We ran PW6B95-D3(BJ)//ωB97X-D3(BJ) on the pre-reaction adduct for gas-phase formation of HF and Si(OSiH<sub>3</sub>)<sub>3</sub>(OCH<sub>2</sub>CH<sub>3</sub>) from CH<sub>3</sub>CH<sub>2</sub>OH and SiF(OSiH<sub>3</sub>)<sub>3</sub> (singlet; second reactant: a molecular model of a fluoride; surface modeled: silica) (remark: not checked against measurements) and found that its H − H(separated reactants) at 298 K is -32.7 kJ/mol. When a native Hf interstitial (Hf<sub>i</sub>) in monoclinic hafnium dioxide (space group P2<sub>1</sub>/c, No. 14) (charge state +1, total spin 1/2, approximate point group C1) is calculated with PBEsol on HSE06 geometries, the total spin population on the Hf atoms is 0.68 electrons and the total spin population on the O atoms is 0.32 electrons.